Simulation summary

Task: estimate the r2SCAN with HSE06 band edges result for a substitutional boron impurity at the silicon site in Ir<sub>3</sub>Si<sub>5</sub> in P2<sub>1</sub>/c, #14 (site 4e at 0.26 0.51 0.71).
Answer: acceptor ionization energy (-1/0) 0.01 eV and transition level ε(-1/0) measured down from the CBM 1.49 eV

Task: estimate the r2SCAN+rVV10 result for the (001) surface of H<sub>6</sub>IrNa<sub>2</sub>O<sub>6</sub> in P-1, #2 (top layer OH, then Na).
Answer: local magnetic moment of the topmost Ir atoms 0.49 Bohr magnetons

Task: estimate the r²SCAN result for the (210) surface of cubic AsCa<sub>3</sub>N (top layer half a layer of CaAs, then Ca<sub>2</sub>N, from the bulk band edges).
Answer: valence band maximum below the vacuum level 2.81 eV

Task: estimate the r2SCAN with HSE06 band edges result for a missing silicon atom in Ba<sub>2</sub>Si in Pnma, #62 (in the growth that favours it most) (remark: further charges may be stable).
Answer: formation energy (charge +2, Fermi level at VBM) -0.28 eV, formation energy (charge +1, Fermi level at VBM) 0.01 eV and formation energy (charge 0, Fermi level at VBM) 0.31 eV

Task: estimate the r2SCAN with HSE06 band edges result for a substitutional lithium impurity at the calcium site in barytocalcite Ba<sub>0.5</sub>Ca<sub>0.5</sub>CO<sub>3</sub> (remark: further charges may be stable).
Answer: acceptor ionization energy (-1/0) 1.63 eV and transition level ε(-1/0) measured down from the CBM 5.10 eV

Task: estimate the HSE06 result for Fe on Cu's site in CuAl3As2Se2 in P-4m2.
Answer: transition level ε(0/+1) measured from the VBM 1.41 eV and donor ionization energy (0/+1) 0.62 eV

Q: What does HSE06 give for Pm on Cu's site in CuZn2AlSe4 in I-42m (remark: 4f levels left out)?
A: The transition level ε(+1/+2) measured from the VBM is 1.82 eV, the transition level ε(+1/+2) measured down from the CBM is 0.42 eV, the transition level ε(0/+1) measured from the VBM is 1.92 eV and the donor ionization energy (0/+1) is 0.32 eV.

Task: estimate the HSE06 result for the scandium–vacancy complex (Sc<sub>Mg</sub>–v<sub>Mg</sub>) in MgO.
Answer: total magnetic moment in charge state +2 3 Bohr magnetons, total magnetic moment in charge state +1 2 Bohr magnetons, total magnetic moment in charge state 0 1 Bohr magnetons and total magnetic moment in charge state -1 0 Bohr magnetons

Q: What does HSE06 give for Hf on In's site in bixbyite In2O3 in Ia-3 (remark: shallow levels aren't counted)?
A: The equilibrium charge state over the whole gap is 1 e.

Task: estimate the HSE06 result for a disordered solid solution of Cr<sub>0.381</sub>Mo<sub>0.619</sub>Si<sub>2</sub> in P6<sub>2</sub>22, #180.
Answer: computed bandgap energy 0.98 eV

Task: estimate the r2SCAN with HSE06 band edges result for Mg on Na's site in RbNaZn2P2 in P-3m1 (remark: further charges may be stable).
Answer: transition level ε(0/+1) measured from the VBM 1.59 eV and donor ionization energy (0/+1) 0.02 eV

Task: estimate the r2SCAN+rVV10 result for a neutral missing tin atom in O<sub>6</sub>Sn<sub>3</sub>W in C2/c, #15 (site 8f at 0.17 0.15 0.88, Sn-rich).
Answer: net moment change 0.0 Bohr magnetons

Q: What does r²SCAN give for a dilute solid solution of barium in L10 MnPd in P4/mmm, #123 (remark: it replaces Mn; with a chemical potential of -0.74 eV for the replaced atom)?
A: The dissolution energy from the elemental solute is 2.90 eV.

Q: What does r2SCAN+U give for the (0001) surface of Cr2O3 in R-3c (ending in Cr over 3 O)?
A: The outward displacement of the outermost Cr atoms relative to the slab centre is -0.49 Å.

Q: What does r²SCAN give for the barium–vacancy complex (Ba<sub>Hf</sub>–v<sub>O</sub>) in baddeleyite-type HfO<sub>2</sub>?
A: The lowest energy found relative to the nearest-neighbour configuration for defects 3.57 Å apart in charge state 0 is 1.90 eV, the lowest energy found relative to the nearest-neighbour configuration for defects 3.73 Å apart in charge state 0 is 2.51 eV, the lowest energy found relative to the nearest-neighbour configuration for defects 3.92 Å apart in charge state 0 is 2.08 eV, the lowest energy found relative to the nearest-neighbour configuration for defects 4.28 Å apart in charge state 0 is 2.38 eV, the lowest energy found relative to the nearest-neighbour configuration for defects 4.52 Å apart in charge state 0 is 2.32 eV and the lowest energy found relative to the nearest-neighbour configuration for defects 4.77 Å apart in charge state 0 is 2.11 eV.

Q: What does r²SCAN give for a random alloy of CoAl0.733Zr0.267 in Pm-3m?
A: The ΔE<sub>f</sub> is -0.42 eV atom⁻¹.

Task: estimate the r2SCAN+U result for the (100) surface of AgFe<sub>2</sub>Mo<sub>3</sub>O<sub>12</sub> in P-1, #2 (top layer O, then O and Ag).
Answer: unoccupied surface-state position below the conduction band edge 0.14 eV and isotropic surface stress f (tensile positive) 0.2 N/m

Q: What does r²SCAN give for the (11-20) surface of H<sub>7</sub>Mg<sub>3</sub>Re in P6<sub>3</sub>/mmc, #194 (top layer half a layer of H, then Mg<sub>3</sub>ReH<sub>3</sub>)?
A: The computed energy gap at the surface is 2.53 eV.

Q: What does r2SCAN+rVV10 give for Ag<sub>2</sub>Br<sub>8</sub>IrTl in P2/m, #10?
A: The exfoliation energy normalised by in-plane area is 15.1 meV/Å², the exfoliation energy E<sub>exf</sub> is 70 meV atom⁻¹, the monolayer E<sub>vac</sub> − E<sub>VBM</sub> is 5.86 eV and the depth of the monolayer conduction band minimum below the vacuum level is 5.32 eV.

Task: estimate the r2SCAN with HSE06 band edges result for a substitutional samarium impurity at the calcium site in CaF<sub>5</sub>In in C2/c, #15.
Answer: zero-phonon line energy E<sub>ZPL</sub> for capture of a hole by the defect with charge 0 5.60 eV, lattice reorganization energy λ (h⁺ capture, initial q = 0) 2.35 eV, ⟨ħω⟩ (h⁺ capture, initial q = 0) 42 meV, Huang–Rhys factor S (lower bound, hole capture, q = 0) 56.4, classical hole capture barrier (q = 0) 1.13 eV and peak emission energy E<sub>em</sub> for hole capture at charge 0 (if radiative) 3.25 eV

Q: What does r2SCAN with HSE06 band edges give for Cr on Ca's site in Sr4CaO5 in I4/m (in the growth that favours it most) (remark: further charges may be stable)?
A: The formation energy (charge +4, Fermi level at VBM) is -5.06 eV, the formation energy (charge +3, Fermi level at VBM) is -4.61 eV, the formation energy (charge +2, Fermi level at VBM) is -3.48 eV, the formation energy (charge +1, Fermi level at VBM) is -1.76 eV and the formation energy (charge 0, Fermi level at VBM) is 1.43 eV.

Task: estimate the r2SCAN+U result for the (001) surface of FeNbO<sub>4</sub> in C2/m, #12 (top layer O, then O and FeO, from the bulk band edges).
Answer: valence band maximum below the vacuum level 7.01 eV

Q: What does r2SCAN with HSE06 band edges give for a tellurium-on-selenium antisite in ordered ZnTe<sub>0.2</sub>Se<sub>0.8</sub> in I-4m2, #119 (site 4f at 0 0.5 0.65, in the growth that favours it most)?
A: The formation energy (charge 0, Fermi level at VBM) is 0.10 eV.

Q: What does HSE06 give for a substitutional sodium impurity at the titanium site in rutile (O<sub>2</sub>Ti)?
A: The transition level ε(-3/+1) measured from the VBM is 0.77 eV and the transition level ε(-3/+1) measured down from the CBM is 2.63 eV.